First-principles data

regular silicon-oxygen bond near the interface of amorphous SiO2 on amorphous InGaZnO4, 0.4 Å into the amorphous InGaZnO4 from interface 1, total charge 0, reaction: among the atoms of Si-O + a free H atom, a step that breaks In-O, In-O and Zn-O and forms In-O, Zn-O, Zn-O and O-H by LC-ωPBE (remark: one path at one site in one model; not checked against measurements) -> energy of the initial state relative to the neutral site alone and a free H atom 0.48 eV